Simulation summary

HSE predicts that tetragonal CaNbNO$_{2}$ [P4mm] has a calculated energy band gap of 3.35 eV. In experiments on CaNbNO2 (Pnma), the optical gap is 1.9 eV (powder, diffuse reflectance onset).
r²SCAN gives monoclinic BeMg$_{3}$Te$_{3}$S [Cm] an E$_{f}$ of -1.02 eV per atom.